With a calculation of effective masses (r²SCAN on HSE06's structure, without spin-orbit coupling), we obtain for M'-YTaO4 (space group P2/c) a splitting between the spin-up and spin-down valence band maxima of 0.00 eV.